r2SCAN molecular dynamics gives the recoil ejection of Hf from the surface of amorphous HfO2 with 6.7 OH per nm² (kick along the outward normal to the Hf atom, which has 7 Hf-O bonds to the surface and lies 4.27 Å below the highest atom, 1.19 nm² cell at 0 K, one trajectory after a recoil of 27.55 eV) (remark: a learned potential made the glass) an angle of its flight from the normal (as the HfO3 comes clear) of 10 degrees, a kinetic energy of its lateral motion (as the HfO3 comes clear) of 0.12 eV, a kinetic energy of its rotation and vibration (as the HfO3 comes clear) of 0.95 eV, a kinetic energy of the slab (as the HfO3 comes clear) of 2.84 eV and a largest displacement in the slab (as the HfO3 comes clear) of 1.87 Å.
r2SCAN molecular dynamics predicts that the recoil ejection of SiF(OH) from the surface of 9.7 nm⁻² geminal-silanol α-quartz SiO2(0001) modified by 0.7 nm⁻² HF (kick along the outward normal to the group SiF(OH) as a whole, which has 2 Si-O bonds to the surface and whose Si lies 3.17 Å below the highest atom, 1.44 nm² cell at 0 K, one trajectory after a recoil of 18.82 eV) (remark: may be off, as the trajectory didn't conserve energy well) has an angle of its flight from the normal (as the SiFO(OH) comes clear) of 35 degrees, a kinetic energy of its lateral motion (as the SiFO(OH) comes clear) of 0.40 eV, a kinetic energy of its rotation and vibration (as the SiFO(OH) comes clear) of 1.02 eV, a kinetic energy of the slab (as the SiFO(OH) comes clear) of 5.28 eV and a largest displacement in the slab (as the SiFO(OH) comes clear) of 1.70 Å.